magnesium oxide [Fm3̄m], Ga-H pair (Ga_Mg–Hᵢ), defect charge -2, point group C3v / RPBE at r2SCAN's lattice / bond length r(H–Ga) at the defect centre (78-site cell, one-point Brillouin-zone sampling) 1.721 Å
zinc-blende GaP [F-43m], Te on P's site next to interstitial H, charge 0, C3v symmetry / r2SCAN (remark: the cell may be too small) / bond length r(H–Ga) at the defect centre (64-site cell, one-point Brillouin-zone sampling) 1.621 Å / net spin magnetic moment 0 μB